DFT results

## ZrSnSe4, sheet, +1.5% biaxial strain in its plane
r²SCAN results
strain energy E_s: 4.371 meV/atom
mean in-plane stress (σ_xx + σ_yy)/2 (negative in compression): 1.096 N/m